MoN2Ta (P-3m1) by LDA => density of states within about 0.4 eV of the Fermi energy 0.372 states/eV per atom